{"formula": "zinc-blende GeSi", "sg": "F-43m", "case": "As on Ge's site, in the growth that favours it most, with chemical potentials relative to the elements of -0.24 eV for As and 0 eV for Ge", "xc": "r2SCAN with HSE06 band edges", "remark": "not checked against measurements", "formation energy at the VBM for charge state +1 [eV]": 0.03, "midgap formation energy [eV]": 0.57}
{"formula": "TiN(100) (bare) vs. a-Si3N4 (NH2: 4.3 nm⁻², NH: 4.3 nm⁻²)", "case": "initial uptake of bis(cyclopentadienyl)ruthenium after the inhibitor aniline (100 Pa; a full layer wherever it stays), precursor partial pressure 10 Pa", "xc": "transition-state theory on optB88-vdW//r2SCAN+rVV10 (no better than guessing on published processes)", "remark": "r2SCAN+rVV10 missed its lab check on sticking probabilities; first steps on ideal surfaces, not a film's selectivity; one patch of a glass that a learned potential made; the slab has a lower form; this approach missed its lab check on selectivity; uptake on TiN(100) may be too low", "log10 of the uptake rate on TiN(100) over that on Si3N4 at 150 °C": -18.7, "log10 of the uptake rate on TiN(100) over that on Si3N4 at 250 °C": -14.9, "log10 of the uptake rate on TiN(100) over that on Si3N4 at 350 °C": -12.4}
{"formula": "rock salt AlN with Hf on 6.25% of the cation sites and compensating vacancies on 2.08% of the cation sites", "case": "stress-free, one quasi-random Al44Hf3N48 cell", "xc": "r2SCAN", "remark": "the same calculation in r2SCAN+rVV10 missed its lab check", "energy relative to the wurtzite phase [meV per formula unit]": 282.4}
{"formula": "zinc-blende AlAs", "sg": "F-43m", "case": "C on As's site, charge -1", "xc": "PBEsol (partly with r2SCAN force constants) + T-matrix", "remark": "not checked against measurements; the defect's scattering is probably a little low; a weak resonance can come from the cell's size", "frequency of resonant phonon scattering [THz]": 4.2}
{"formula": "non-crystalline In2O3", "case": "H atom (of a hydroxyl; nearest O at 0.997 and 1.66 Å; its O has In at 2.13 Å (which has 6 O), In at 2.29 Å (6 O), In at 2.36 Å (6 O)) at interstitial H (charge -1; as a hydroxyl; nearest metals In at 2.6 Å, In at 2.7 Å, In at 2.8 Å, In at 2.9 Å and In at 2.9 Å)", "xc": "r2SCAN", "remark": "such values missed their lab check, which had only other elements; a learned potential made the glass; it may ionize in a larger cell; metals trap two of the electrons, and in HSE06 such forms are almost never as stable as charge +1; includes a lasting rearrangement of the glass", "electric quadrupole coupling constant C_Q of the ²H nucleus [MHz]": 0.203, "η (EFG)": 0.05}
{"formula": "adlayer of Cp on Si-terminated C54-TiSi2(111)", "case": "A = 1.82 nm²", "xc": "r2SCAN+rVV10//rev-vdW-DF2", "remark": "not checked against measurements; lies above a mixture of thinner and denser layers in rev-vdW-DF2", "mean formation energy per adsorbate at 2.8 per nm², against CH4(g) and H2(g) [eV]": 6.36}
{"formula": "MIM structure with a monoclinic HfO2(010) dielectric, TiN(001) electrodes and 3.7 × 10¹⁴ cm⁻² of excess O", "case": "F on O's site (2.0 Å into the monoclinic HfO2(010) from the electrode's outer plane; nearest its centre are F at 0.0 Å, Hf at 2.2 Å and Ti at 2.2 Å) in a stack", "xc": "PBEsol on r2SCAN geometries", "remark": "atoms' shifts narrowly missed their lab check; one small model of the interface", "initial-state N 1s binding energy shift due to the defect, for a single atom 3.1 Å from the defect centre [eV]": 0.03, "initial-state N 1s binding energy shift due to the defect, for a single atom 3.2 Å from the defect centre [eV]": 0.03, "initial-state Ti 2p binding energy shift due to the defect, for a single atom 3.3 Å from the defect centre [eV]": 0.02}
{"formula": "disilicon dinitride oxide", "sg": "Cmc2_1", "case": "B_Si, q = 0, S = 1/2, approximately C1 symmetry", "xc": "PBEsol on HSE06 geometries", "total spin population on the B atoms [electrons]": -0.01, "total spin population on the N atoms [electrons]": 0.86, "total spin population on the O atoms [electrons]": 0.14, "total spin population on the Si atoms [electrons]": 0.01}
{"formula": "reaction CF3C(O)2CHC(CF3)O* → hfac* + O* on Ru(0001)", "case": "hfac: hexafluoroacetylacetonate", "xc": "harmonic transition-state theory on optB88-vdW//rev-vdW-DF2", "remark": "the same calculation in rev-vdW-DF2 missed its lab check on barriers", "200 °C forward rate constant, log10(k/s⁻¹)": 10.5, "300 °C forward rate constant, log10(k/s⁻¹)": 11.0, "400 °C forward rate constant, log10(k/s⁻¹)": 11.3, "log10 of the reverse rate constant in s⁻¹ at 300 °C, per site at unit coverages": 0.4}
{"formula": "Si(111) with a single hydrogen atom chemisorbed on each first-layer silicon atom", "case": "etch step (*Si)GeH2Cl + HF(g) → *SiH + GeH2ClF(g) (HF breaking the last Ge-Si back bond), in-plane cell area of 1.15 nm²", "xc": "r2SCAN+rVV10", "Ge-F distance at the transition state (a bond that the reaction forms) [Å]": 2.05, "Si-H distance at the transition state (a bond that the reaction forms) [Å]": 1.90, "fluorine–hydrogen separation in the transition state for the bond that breaks [Å]": 1.10, "germanium–silicon separation in the transition state for the bond that breaks [Å]": 2.86, "lower bound on the magnitude of the TS imaginary frequency [cm⁻¹]": 644}
{"formula": "adsorbate-free Mo(110)", "case": "C atom (bonded to H and 2 C, and to 2 Mo of the surface; one of 2 alike) of intact adsorbed pyrrole, θ = 0.89 nm⁻²", "xc": "r2SCAN+rVV10", "length of the C–H bond [Å]": 1.08, "C-C bond length (min) [Å]": 1.47, "maximum bond distance r_max(C–C) [Å]": 1.48, "smallest r(C–Mo) to a substrate atom [Å]": 2.39, "distance from C to the farthest surface Mo atom bonded to it [Å]": 2.45, "vertical offset Δz from the highest non-H atom of the pre-adsorption surface [Å]": 2.1}
{"formula": "a-SiO2 (4.1 OH/nm²)", "case": "reaction O-H* + HfI4 → O-HfI3* + HI at a full inhibitor layer of bis(dimethylamino)dimethylsilane (bound by SiMe2(NMe2)2 + H* → SiC4H12N* + C2H7N; 2.1 per nm²), 10 Pa gas pressure, 1.45 nm² cell", "xc": "transition-state theory on optB88-vdW//r2SCAN+rVV10", "remark": "not checked against measurements; one patch of a glass that a learned potential made; the slab has a lower form; with estimated vibrations", "log₁₀ of the net reaction rate per surface site (s⁻¹) at 150 °C, side reactions ignored": -0.6, "log₁₀ of the net reaction rate per surface site (s⁻¹) at 250 °C, side reactions ignored": -0.8, "log₁₀ of the net reaction rate per surface site (s⁻¹) at 350 °C, side reactions ignored": -0.9}
{"formula": "a-In–Ga–Zn–O with cation ratio In:Ga:Zn = 5:1:6", "case": "O atom (bonded to 1 In and 3 Zn at 1.90 to 2.17 Å), pristine, quenched model 4", "xc": "HSE06 on r2SCAN geometries", "remark": "such values missed their lab check; a learned potential made the glass", "¹⁷O C_Q [MHz]": 2.02}
{"formula": "gas-phase oxidative addition Rh(acac) + N2H4 → Rh(acac)(NH2)2", "case": "acac: acetylacetonate", "xc": "transition-state theory with Eckart tunneling on ωB97M-V//ωB97X-D3(BJ)", "remark": "this method missed its lab check on rates; a ground state's spin is unsure; may be far slower at low pressure", "base-10 logarithm of the high-pressure-limit probability of reaction per collision at 100 °C": -8.1, "base-10 logarithm of the high-pressure-limit probability of reaction per collision at 200 °C": -7.5, "base-10 logarithm of the high-pressure-limit probability of reaction per collision at 300 °C": -7.1, "base-10 logarithm of the high-pressure-limit probability of reaction per collision at 400 °C": -6.7}
{"formula": "TiO2 in the rutile structure with Ga on 2 of the Ti sites and 1 O site left vacant in 8 formula units", "case": "lowest-energy config. found, film: (001), biaxial strain: +2%, SG P1, axes: ideal rutile with a ≤ b, single domain, const. strain, T = 0 K", "xc": "r2SCAN+rVV10 with PBEsol's Born charges and ε∞", "remark": "this method missed its lab check; the cell is polar, so this may be a frozen ferroelectric's response; r2SCAN+rVV10 missed a lab check of how strain shifts anatase's soft mode; undoped rutile TiO2 comes out much too soft", "electric-field-induced polarisation at 1 MV/cm along the softer of the two film-normal directions [μC cm⁻²]": 4.52, "out-of-plane energy storage density at 1 MV/cm (softer polarity) [J/cm³]": 2.27}
{"formula": "gaseous WH2F3⁻", "case": "singlet, anion of: trifluorodihydridotungsten", "xc": "ωB97M-V//ωB97X-D3(BJ)", "remark": "a ground state's spin is unsure; spin-contaminated", "S–T gap E_triplet − E_singlet (without ZPVE) [eV]": 0.08}
{"formula": "monoclinic hafnia", "case": "Mn_Hf, charge -2, spin 5/2, about C1 symmetry, nucleus: O with 3 Hf at 2.09 to 2.15 Å and 1 Mn at 2.44 Å, 2.44 Å from the atom with the most spin", "xc": "PBEsol on HSE06 geometries", "isotropic hyperfine interaction with the oxygen-17 nucleus [MHz]": -5.42, "¹⁷O anisotropic hfi parameter (A∥ − a)/2 [MHz]": -1.17, "quadrupolar coupling constant χ of oxygen-17 [MHz]": 1.31, "spin density integrated over the atom's Voronoi cell [electrons]": 0.039}
{"formula": "hydroxylated α-Al2O3 substrate, (0001) face, bridging OH site density 15.3 nm⁻²", "case": "reaction O-H* + Si2H6 → O-SiH3* + SiH4 (first ligand exchange), surface supercell of 1.37 nm²", "xc": "ωB97M-V//r2SCAN+rVV10", "remark": "not checked against measurements", "adsorption energy before reaction (negative if bound) [eV]": -0.43, "reaction energy from separated reactants to separated products [eV]": 0.54, "best-site reaction energy including product desorption, from separated reactants to separated products (best of the sites found) [eV]": -1.24, "reaction energy to the adsorbed product state, referenced to the separated reactants, before desorption [eV]": 0.17, "E_des of the gaseous product [eV]": 0.37}
{"formula": "amorphous InGaZnO4 (cooled at 270 K/ps)", "case": "Zn atom (neighbours O at 1.85, 1.85 and 2.13 Å; nearest metal In at 3.23 Å; 1.99 Å from the defect) at an O vacancy (charge +2; the missing O was bonded to 2 In and 1 Zn; nearest metals Zn at 2.0 Å, In at 2.0 Å, In at 2.6 Å, Ga at 3.1 Å and Ga at 3.2 Å)", "xc": "HSE06 on r2SCAN geometries", "remark": "such values missed their lab check; a learned potential made the glass; the sign means little, as η is near 1", "⁶⁷Zn quadrupolar coupling constant C_Q [MHz]": -52.3, "η (EFG)": 0.86}
{"formula": "h-boron nitride", "sg": "P6_3/mmc", "case": "Si_i", "xc": "G0W0 from r2SCAN + r2SCAN+rVV10 relaxation energies", "remark": "a lower state may be missing; an unsure finite-size correction; the host's gap may be too narrow; not converged with the cell's size; not checked against measurements", "charge-state transition level (2+/+) referenced to the VBM [eV]": 2.71}
{"formula": "Si vacancy on Si-terminated fluorite NiSi2(311)", "case": "unreconstructed surface, lowest-energy termination", "xc": "RPBE + transition-state theory with r2SCAN vibrations", "remark": "the same calculation in r2SCAN missed its lab check on pure metals' adatoms; a lower form of the defect may exist; this ideal face wouldn't be stable in equilibrium", "decimal logarithm of the defect diffusivity in cm²/s for surface migration across [0-11] at 300 °C": -11.3}
{"formula": "zirconium carbosulfide MAX phase", "case": "r2SCAN-relaxed structure", "xc": "HSE06", "(ρ₀λ)_a, constant mean free path [×10⁻¹⁶ Ω m²]": 24.4, "resistivity–mean free path product for transport along c, constant-λ approximation [×10⁻¹⁶ Ω m²]": 49.8, "ρλ product (constant mean free path, from the direction-averaged conductivity) [×10⁻¹⁶ Ω m²]": 29.4}
{"formula": "the aqueous cleavage of the Sn-O bond of Sn(OH)3-OSn(OH)3 (a cluster model of SnO2) by F⁻", "case": "4 further explicit waters, etchant at 1 mol/L, a path on which the metal first binds the new group", "xc": "ωB97M-V/SMD//B3LYP-D4", "remark": "this method missed its lab check; the change with temperature is unreliable; the metal has fewer neighbors than in many solids, so may react far more easily than its film; the metal may hold too few waters; ωB97M-V's barriers on metals are below measured ones; forms with a further bridge, which can be much lower, were left out", "largest free energy barrier at 80 °C measured from the reactants or any preceding minimum [kJ/mol]": 49.0, "log10 k (Eyring, per bond, k in s⁻¹, 80 °C, 1 M etchant)": 5.6}
{"formula": "RhF dissociation step (RhF(a) → Rh(a) + F(a)) on Rh(111) with an existing nitrogen adlayer of 6.0 atoms/nm²", "case": "A = 1.01 nm²", "xc": "optB88-vdW//rev-vdW-DF2", "remark": "this method puts whole depositions too far uphill; the layer has a lower arrangement that the search missed", "ΔEr (each adsorbed species calculated separately) [eV]": 0.38}
{"formula": "gaseous CrO2Me2⁺", "case": "doublet, rearranged, cation of: dimethyldioxochromium", "xc": "ωB97X-D3(BJ)", "Hirshfeld charge q(Cr) [e]": 0.97, "least positive Hirshfeld charge at a single O center [e]": -0.21, "most positive O net atomic charge by Hirshfeld partitioning [e]": -0.17, "Hirshfeld spin population on the Cr atom": 1.16, "lowest Hirshfeld spin population on a single O atom": -0.13, "maximum Hirshfeld net spin (α − β) at any one oxygen centre": 0.02}
{"formula": "cleavage of hydrogen from surface-bound CH3NH, with CH3N and H both staying adsorbed, on RuAl(100) terminated by aluminum", "xc": "RPBE//rev-vdW-DF2", "activation barrier relative to the adsorbed reactant [eV]": 1.46}
{"formula": "amorphous In-Zn oxide (In:Zn = 1:1)", "case": "O atom (bonded to 4 In; 2.75 Å from the defect) at interstitial H (charge -1; as H on metal; nearest metals In at 1.8 Å, Zn at 1.9 Å, In at 2.5 Å, In at 2.8 Å and Zn at 2.8 Å)", "xc": "HSE06 on r2SCAN geometries", "remark": "such values missed their lab check; a learned potential made the glass; usually not the lowest form at this charge", "¹⁷O C_Q [MHz]": -2.38}
{"formula": "O segregant at the N-terminated Ir(111)/WC-type TaN(0001) coincidence interface", "case": "1 solute per 1.02 nm², 16:13 surface unit cell match, twist angle 13.9°, TaN strain 2.7% and 2.7%", "xc": "r2SCAN", "remark": "not checked against measurements; an idealized interface, with no sites tried inside the TaN", "segregation energy at the most stable site, relative to a substitutional site in bulk Ir (negative = favorable segregation) [eV]": -2.21}
{"formula": "an isolated pair of neutral He and Sn atoms", "case": "lowest electronic state found, head-on collision, by centre-of-mass energy", "xc": "scalar-relativistic Hartree-Fock", "remark": "not checked against measurements", "apsis of the collision at 1000 eV [Å]": 0.2834, "apsis of the collision at 3000 eV [Å]": 0.1606}
{"formula": "amorphous In-Ga-Zn oxide (In:Ga:Zn = 1:4:1)", "case": "O atom (bonded to 2 In and 1 Ga; 2.78 Å from the defect) at interstitial H (charge -1; as H on metal; nearest metals In at 1.9 Å, In at 2.0 Å, Zn at 2.8 Å, In at 2.9 Å and Ga at 3.2 Å)", "xc": "HSE06 on r2SCAN geometries", "remark": "such values missed their lab check; a learned potential made the glass; usually not the lowest form at this charge", "¹⁷O C_Q [MHz]": 5.22}
{"formula": "vacuum-separated ZrO2 (100) slab containing 8 cation planes and constructed from the tetragonal structure (space group P42/nmc)", "case": "indices for (a, b, c) = (3.6, 3.6, 5.2) Å, substitutional NH on O sites, 1 per 37 Å² on each side", "xc": "r2SCAN+rVV10", "remark": "not checked against measurements; it may have no barrier to the lower form; only metastable", "⟨M–O⟩ bond length of 3-coordinated surface O atoms [Å]": 2.16, "average Bader charge of surface O_3c [e]": -1.33, "average bond length of surface OH bridging 2 metal atoms [Å]": 2.30, "avg. OH Bader charge (at the surface, bound to 2 cations) [e]": -0.74}
{"formula": "gas-phase dissociative electron attachment e⁻ + MgCl(NHMe) → Mg(NHMe)⁻ + Cl", "xc": "CCSD(T)//ωB97X-D3(BJ)", "remark": "not checked against measurements", "thermochemical onset at 0 K [eV]": 3.73}